DFT results

Crystal; Space group; Theory; Result
NaLi2VO4; I-42m; r2SCAN+U; computed least direct gap 4.34 eV
LiAuF4; Cmc21; HSE06; "computed least direct gap 4.27 eV; computed band gap with spin-orbit coupling 4.17 eV"